K2SeBr6 (Fm-3m), -1% uniaxial strain along [110]
functional: rSCAN
remark: doubtful
harmonic average of the effective mass of holes over crystal directions: 1.047 mₑ

FeCo2Ni (C2/m), -1.5% uniaxial strain along [010]
functional: EAM (force field)
volume: 11.1 Å3/atom

AlWN2 (P-3m1)
functional: PBEsol
frequency of the lowest Γ-point optical mode (negative values denote imaginary frequencies): 216.2 cm-1

Co2V4O13 (C2/m)
functional: PBE+U
formation energy: -1.93 eV per atom